Calculated properties

InGa5P4 in R3m by DFT-LDA → DOS within ~0.2 eV of EF 0.065 states/eV per atom
ReRu in P3m1, +3% biaxial strain in the (0001) plane, other dimensions held by DFT (PBEsol) → DOS within ~0.2 eV of EF 0.791 states/eV per atom, E_strained − E_unstrained 62.34 meV per atom, average in-plane normal stress (+ tensile, − compressive) 22.29 GPa